Calculations on the (110) face of zircon (ZrSiO4) (9.4 Å film) with r²SCAN+rVV10 yield an ionisation energy of 8.15 eV.
Calculations on a (001)-oriented slab of CaMoO4 (about 8 Å thick) with HSE06@PBE yield an ionisation energy of 8.62 eV.
With DFT-LDA, we obtain for the (11-20) face of In2AlP2As [P3m1] (4.2 Å film) an ionisation energy of 5.70 eV.
With DFT (PBE), we obtain for a nanosheet of TiPt2TeSSe4 an ionisation energy of 4.72 eV.
Calculations on the (010) face of BaAg2SnSe4 [I222] (7.7 Å film) with DFT (PBE) yield an ionisation energy of 5.63 eV.
Calculations on the (0001) surface of α-quartz SiO2 [P3221] (7.3 Å film) with PW91 yield an ionisation energy of 8.30 eV. Measurements on SiO2 (amorphous) find an ionisation energy of 9.4 eV.
With DFT (r2SCAN), we obtain for a sheet of tetradymite (Bi2Te2S) [R-3m] (1 layer) an ionisation energy of 5.65 eV.
With DFT-LDA, we obtain for a nanosheet of BiSb3Se6 [Cm] (1 layer) an ionisation energy of 5.76 eV.